At the r2SCAN level, a neutral Ni vacancy in NbNi2Sn (Fm-3m) (32-atom cell) shows an avg. 1NN radial relaxation around the defect (+ outward, − inward) of -0.030 Å and a max. displacement of host atoms of 0.081 Å.
According to r2SCAN, a neutral Al antisite on the Ti site (AlTi) (next to 4 Al, 6 Nb and 4 Ti) in Al₂Nb₂Ti₃ (R3̄m) (28-atom cell) has an avg. 1NN radial relaxation around the defect (+ outward, − inward) of 0.001 Å and a max. displacement of host atoms of 0.078 Å.
According to r2SCAN, a neutral missing O atom (VO) (next to 1 Sn and 3 Zn) in Sn₂Zn₃CdO₈ (R3̄m) (28-atom cell) has an avg. 1NN radial relaxation around the defect (+ outward, − inward) of 0.070 Å and a max. displacement of host atoms of 0.179 Å.
According to HSE06, a neutral missing O atom (VO) (next to 1 As) in BaBAsO₅ (P3₁21) (24-atom cell) has an avg. 1NN radial relaxation around the defect (+ outward, − inward) of -0.197 Å and a max. displacement of host atoms of 0.269 Å.
According to r2SCAN, a neutral missing Fe atom (VFe) in Ni₂PtFe (P4/mmm) (32-atom cell) has an avg. 1NN radial relaxation around the defect (+ outward, − inward) of -0.013 Å and a max. displacement of host atoms of 0.037 Å.
According to PBEsol, a neutral Ti vacancy (site 2 of 6) in Ti6PtNiSi8 (Pm) (32-atom cell) has an avg. 1NN radial relaxation around the defect (+ outward, − inward) of -0.085 Å and a max. displacement of host atoms of 0.200 Å.
At the r2SCAN level, a neutral missing Nb atom (VNb) (site 6 of 6) in IrNb₁₄Ta (Cmmm) (32-atom cell) shows an avg. 1NN radial relaxation around the defect (+ outward, − inward) of -0.064 Å and a max. displacement of host atoms of 0.156 Å.
According to r2SCAN, a neutral missing N atom (VN) (site 4 of 5) in Ga₂In₄N₅As (P1) (24-atom cell) has an avg. 1NN radial relaxation around the defect (+ outward, − inward) of -0.103 Å and a max. displacement of host atoms of 0.215 Å.
At the r2SCAN level, a neutral Ga antisite on the In site (GaIn) (next to 3 As and 1 P) in Ga₅In₃P₂As₆ (C2) (32-atom cell) shows an avg. 1NN radial relaxation around the defect (+ outward, − inward) of -0.123 Å and a max. displacement of host atoms of 0.127 Å.
At the r2SCAN level, a neutral missing Hf atom (VHf) in Zn₄Ti₃Hf (P4/mmm) (32-atom cell) (remark: doubtful: the result may have an error that comes from the set-up or the analysis) shows an avg. 1NN radial relaxation around the defect (+ outward, − inward) of -0.108 Å.
At the PBEsol level, a neutral Cl antisite on the S site (ClS) in Gd₂SCl₄ (C2/c) (28-atom cell) shows an avg. 1NN radial relaxation around the defect (+ outward, − inward) of 0.092 Å and a max. displacement of host atoms of 0.111 Å.
At the r2SCAN level, a neutral Ti-on-Mo antisite (site 2 of 3) in TiMo7 (R-3m) (32-atom cell) shows an avg. 1NN radial relaxation around the defect (+ outward, − inward) of 0.018 Å and a max. displacement of host atoms of 0.032 Å.